Formula & Case & Functional & Remark & Average segregation energy per solute atom, referenced to the solute's most stable site in bulk Mo (negative = bound) [eV] \\
\hline
nitrogen-containing 52.2° asymmetric Σ75 boundary with GB planes (3 $\bar{4}$ 0) and (2 $\bar{1}$1 10) in bcc molybdenum & lowest arrangement found, 2.69 solute atoms per nm² & PBEsol & not checked against measurements & -2.04 \\